First-principles data

With optPBE-vdW, we obtain for hexagonal MnCu4In in P6_3mc, No. 186 a net spin moment of 0.69 μB per atom.
Calculations on LiVSi2O6 pyroxene (001) (4.9 Å thick film) with DFT (r2SCAN) yield a net spin moment of 0.20 μB per atom.
Calculations on orthorhombic MnSeO4 (manganese selenate) in Cmcm, No. 63 with PBEsol0 yield a net spin moment of 0.83 μB per atom.
With hybrid DFT (HSE06), we obtain for rhombohedral AgCrTe2 (10-10) in R-3m, No. 166 (5.7 Å thick film) a net spin moment of 0.85 μB per atom.
With DFT (r2SCAN), we obtain for the (101) surface of YMn2Ga4 in I4/mmm (4.0 Å film) a net spin moment of 1.15 μB per atom.
Experiment gives NdCo2B2 (I4/mmm) a saturation moment per atom of 0.252 μB. With DFT (PBEsol), we obtain for NdCo2B2 in I4/mmm a net spin moment of 0.62 μB per atom.
Calculations on MoVSe2Te2 in Pm with v2-sregTM yield a net spin moment of 0.13 μB per atom.
Calculations on orthorhombic CrFe2Rh3 (010) in Cmmm, No. 65 (5.6 Å thick film) with DFT (PBEsol) (remark: doubtful) yield a net spin moment of 0.99 μB per atom.
With HSE12s, we obtain for monoclinic Mn4PSb2As in Pm, No. 6 a net spin moment of 1.78 μB per atom.
With DFT (PBEsol), we obtain for the (110) surface of BaVS3 in C2221 (11.4 Å film) a net spin moment of 0.09 μB per atom.
With DFT (LDA), we obtain for the (11-20) surface of RhCoPt2 in R-3m (8.1 Å film) a net spin moment of 0.59 μB per atom.
With DFT (PBEsol), we obtain for trigonal Fe2Ga3 (0001) in P-3m1, No. 164 (9.8 Å thick film) a net spin moment of 0.72 μB per atom.
With hybrid DFT (HSE06), we obtain for monoclinic EuGa (001) in C2/m, No. 12 (10.5 Å thick film) a net spin moment of 3.57 μB per atom.
Calculations on rhombohedral ScVO3 (11-20) in R-3, No. 148 (7.7 Å thick film) with HISS yield a net spin moment of 0.40 μB per atom.
Calculations on a (010)-oriented film of FeCoSi (about 7 Å thick, with zirconium in place of the outermost cobalt) with DFT (r2SCAN) (remark: doubtful) yield a net spin moment of 0.79 μB per atom.
Calculations on La2CrNiO6 in R-3 with TASK yield a net spin moment of 0.40 μB per atom.
With r2SCAN+rVV10, we obtain for rhombohedral Co3Cu in R-3m, No. 166 a net spin moment of 1.36 μB per atom.
Calculations on orthorhombic Fe5Ga (100) in Cmmm, No. 65 (5.9 Å thick film) with hybrid DFT (HSE06) yield a net spin moment of 2.41 μB per atom.
Calculations on Sc5Al3Ir4Co2Ni2 in Pm with DFT (r2SCAN) yield a net spin moment of 0.13 μB per atom.
With r2SCAN+rVV10, we obtain for FePt3Ni4 in Immm a net spin moment of 0.96 μB per atom.
With hybrid DFT (HSE06), we obtain for hexagonal Co3PtNi3 (10-10) in P6_3/m, No. 176 (11.5 Å thick film) a net spin moment of 1.30 μB per atom.
With DFT (PBEsol), we obtain for rhombohedral InNiO3 (11-20) in R3c, No. 161 (10.4 Å thick film) a net spin moment of 0.20 μB per atom.
With DFT (PBEsol), we obtain for GdVO4 in I41/a a net spin moment of 1.17 μB per atom.
With HSE12, we obtain for a (0001) film of CrCo3 (about 8 Å thick, with Ir for the outermost Co) (remark: doubtful: the run may have ended in a false, metastable or unconverged electronic or spin state) a net spin moment of 1.42 μB per atom.
Calculations on the (111) surface of Tl2ReCl6 in Fm-3m (5.6 Å film) with DFT (r2SCAN) (remark: not the ground state) yield a net spin moment of 0.33 μB per atom.
With DFT (r2SCAN), we obtain for tetragonal PtCoNiCuRu4 in I4mm, No. 107 a net spin moment of 0.51 μB per atom.
With DFT (r2SCAN), we obtain for tetragonal CrCoPt2 (100) in I4/mmm, No. 139 (5.6 Å thick film) (remark: not the ground state) a net spin moment of 1.58 μB per atom.
Calculations on orthorhombic Mn2AlGa5 in C222, No. 21 with BLYP yield a net spin moment of 0.64 μB per atom.
With DFT (r2SCAN), we obtain for orthorhombic NdScO3 (neodymium scandate) in Pnma, No. 62 a net spin moment of 0.60 μB per atom.
With GAM, we obtain for tetragonal Ti4IrCo in P4/mmm, No. 123 a net spin moment of 0.07 μB per atom.
Calculations on the (100) surface of Co2Zn2Ga in P4/mbm (11.8 Å film) with DFT (r2SCAN) (remark: doubtful) yield a net spin moment of 0.16 μB per atom.
Calculations on the (001) surface of MnFe2Pt8 in C2/m (11.8 Å film) with vdW-DF2 yield a net spin moment of 1.11 μB per atom.